Calculated properties

Compound & Symmetry & System & Functional & Remark & Result \\
\hline
ordered Ga$_{0.75}$Al$_{0.25}$P & I$\bar{4}$2m, no. 121 & Cr replacing Ga (Cr$_\text{Ga}$) & r2SCAN, against HSE06's band edges & - & donor level below the CBM 1.70 eV; acceptor level above the VBM 1.33 eV; distance of the deepest charge transition level from the closer band edge 0.96 eV \\
Cd4Se3S & Pmn21 & interstitial K & a hydrogen-like model (on r2SCAN's band mass) & a hydrogen-like estimate & donor level below the CBM 0.02 eV; distance of the deepest charge transition level from the closer band edge 0.02 eV \\
zinc-blende boron nitride & - & Cu-on-B substitution & r2SCAN, against HSE06's band edges & - & donor level below the CBM 4.63 eV; acceptor level above the VBM 2.33 eV; distance of the deepest charge transition level from the closer band edge 2.33 eV; defect luminescence band maximum 3.04 eV; defect capture barrier E$_{b}$ (classical) 5.51 eV \\
Ag$_{2}$SeSnTe$_{2}$ & Cmc2$_{1}$, no. 36 & Pd in an interstitial position (Pd$_\text{i}$) & r2SCAN+rVV10, against HSE06's band edges & - & donor level below the CBM 0.52 eV; distance of the deepest charge transition level from the closer band edge 0.02 eV \\